Formula  Symmetry  System  Theory  Remark  Calculated energy gap [eV]  observed
Al7KSi2F30  R-3m, #166  -  r2SCAN  -  8.02  -
Be4HgTe5  I-4m2, #119  -  r²SCAN+rVV10  -  1.45  -
Zr3CsTe2  P4/nmm, #129  -  r²SCAN+rVV10  -  0.00  -
TcGa7ZnAg7Te4S12  P1, #1  -  HSE06  -  1.75  -
ReTa2RhBi12O28  P1, #1  -  HSE06  -  1.88  -
Sr3Ti4O11  Cmmm  -  HSE06  -  3.04  -
TlSbSi2Se6  C2/c  -  HSE06  -  2.08  -
Sc7GeN5  P4mm, #99  NSP calculation  r2SCAN  -  0.00  -
AlScO3 perovskite  -  -  SCAN  -  5.19  -
LiZnSiO4H  P21, #4  -  HSE06  -  5.61  -
Co4Ge5  P-4c2, #116  -  r2SCAN  -  0.00  -
Ca4Ba3H12BrCl  P-6, #174  -  HSE06  -  4.10  -
PbZrO3  Amm2  -  HSE06  -  3.69  -
LiKO  C2/m, #12  -  HSE06  -  3.64  -
B4C  Cm  -  r2SCAN  -  3.24  B4C (rhombohedral, R-3m): band gap = 2.1 eV (298 K, listed as direct)
Co2Mg7O9  Cmmm, #65  -  r²SCAN+U  -  3.33  -
NpLa2O6  Fddd, #70  -  r2SCAN  -  0.96  -
Ag2CdGeSe4  Pmn21  -  r²SCAN+rVV10  -  0.39  -
BaTbCuTeS2  Pnma  -  r2SCAN  4f levels left out  0.89  -
Al2V2O7  C2/c  -  HSE06  -  2.60  -
PtCs2Te2S  P-1, #2  -  r²SCAN+rVV10  -  1.13  -
CrMn3Co4S8  P-4, #81  -  HSE06  -  1.42  -
As4SeS2  Pnma  -  evGW0  -  3.18  -
Zr6O11  Pmm2, #25  -  DD-r²SCANH with spin-orbit coupling  -  1.47  -
HgSr23Si8O40  P2, #3  -  HSE06  -  4.13  -
Hg23Mg7AgBS32  Cm, #8  -  HSEsol  -  1.09  -
BiBa2LiSe  P63/mmc, #194  -  DD-r²SCANH with spin-orbit coupling  -  1.08  -
Al3LaO6  C2/c, #15  -  HSE06  -  5.73  -
Sn7Cs8PoI8O48  P3, #143  -  r²SCANh  -  3.23  -
SnInF5  P2/c, #13  -  HSE06  -  4.30  -
GdCsF4  Cmcm, #63  -  HSE06  -  8.09  -
V3B2O6  R-3, #148  -  HSE06  -  3.89  -